Simulation summary

KAlTe2 (I4/mcm) was studied in strained cells' levels (r2SCAN, without spin-orbit coupling), where its electrons' deformation potential equals 0.8 eV.
Within r2SCAN+rVV10, AcIr2In2 (I4/mmm, no. 139) is found to have a volume of 22.6 Å³/atom.
Within r2SCAN+rVV10, the Cd3Te2Se(101) surface (Cc, no. 9) is found to have a surface energy of 0.40 J/m2.
the Sc7P3(11-21) surface (P6_3mc, no. 186) was studied in r2SCAN+rVV10, where its surface energy equals 1.57 J/m2.